Calculated properties

With transition-state theory on ωB97M-V//PBE0-D3(BJ), we obtain for the gas-phase reaction AsH2(hmds) → AsH + SiMe3(NHSiMe3) (hmds: bis(trimethylsilyl)amido) (remark: not checked against measurements; the products need a change of spin) a decadic logarithm of k∞ in s⁻¹ at a temperature of 200 °C of -7.4, a decadic logarithm of k∞ in s⁻¹ at a temperature of 300 °C of -3.8 and a decadic logarithm of k∞ in s⁻¹ at a temperature of 400 °C of -1.3.
With HSE06 on r²SCAN geometries, we obtain for an O atom (bonded to 3 In and 1 Ga; 3.80 Å from the defect) at an O vacancy (charge 0; the missing O was bonded to 1 In, 1 Ga and 1 Zn; nearest metals Ga at 1.8 Å, In at 2.1 Å, Zn at 2.4 Å, Ga at 2.8 Å and Ga at 3.2 Å) in InGaZnO4 (amorphous) (remark: such values missed their lab check; a learned potential made the glass; it may ionize in a larger cell) a ¹⁷O quadrupolar coupling constant C_Q of 2.09 MHz.
With HSE, we obtain for the point defect Si_Hf in polar orthorhombic hafnia (Pca2_1) (most stable configuration of each charge state) (remark: the supercell may bias an open shell's anisotropy; not checked against measurements) a (0/-1) charge transition level above the VBM at -1.5% hydrostatic volume change of 5.092 eV, a (0/-1) charge transition level above the VBM at +1.5% hydrostatic volume change of 4.853 eV, a CTL (0/-1) referenced to the valence band edge, -2% in-plane biaxial strain on (001) of 5.161 eV, a CTL (0/-1) referenced to the valence band edge, +2% in-plane biaxial strain on (001) of 4.925 eV, a (0/-1) charge transition level above the VBM at -1% strain under uniaxial stress along [100] of 4.888 eV and a (0/-1) charge transition level above the VBM at +1% strain under uniaxial stress along [100] of 5.050 eV.
With DD-PBE0 on HSE06 geometries, we obtain for the B_Si-F_i associate in alpha-quartz silica (P3_221) (charge -1, spin 1/2, about C1 symmetry, nucleus: O with 2 Si at 1.68 to 1.85 Å, 2.01 Å from the atom with the most spin) (remark: the sign means little, as η is near 1) a ¹⁷O quadrupole coupling constant of 7.86 MHz.
With DD-r²SCAN, we obtain for the point defect Co_i in sapphire (aluminum oxide) (most stable configuration of each charge state) (remark: the supercell may bias an open shell's anisotropy; not checked against measurements) a ∂E^f/∂ε_biax, (001) plane, tensile ε > 0, q = +2, E_F = VBM of 1 meV/% and a formation energy change per unit tensile strain under [100] uniaxial stress, q = +2, E_F at the valence band maximum of 0 meV/%.
With optB88-vdW//r²SCAN+rVV10, we obtain for the reaction [C2H3O2]* + Mo(C6H6)2 → [C2H3O2]Mo(C6H6)* + C6H6 at a full inhibitor layer of acetic acid (bound by AcOH → C2H3O2* + ½ H2; 5.6 per nm²) on bare TiN(100) (1.78 nm² cell) (remark: not checked against measurements; from a constrained structure, not a true saddle) a ΔE‡ (from the adsorbed state) of 3.67 eV.
With r²SCAN on HSE06 geometries, we obtain for interstitial Zr in diamond cubic Si (Fd-3m) (charge +1, spin 3/2, about Td symmetry, nucleus: Si with 4 Si at 2.32 to 2.35 Å, 4.84 Å from the atom with the most spin, mean of 4 alike) a N↑ − N↓ in the atom's Voronoi cell of 0.015 electrons.
With detailed balance with unit sticking on optB88-vdW//rev-vdW-DF2, we obtain for surface-bound CH2NH on silicon-terminated C54-TiSi2(111) (remark: the same calculation in rev-vdW-DF2 missed its lab check on binding energies) a log10 of the rate constant for desorption in s⁻¹ at 200 °C of 0.3, a log10 of the rate constant for desorption in s⁻¹ at 300 °C of 3.4 and a log10 of the rate constant for desorption in s⁻¹ at 400 °C of 5.5.